Computed values

When SrPt2In2 (space group P21/m) is calculated with r²SCAN, the states at the Fermi level is 0.45 per eV per atom.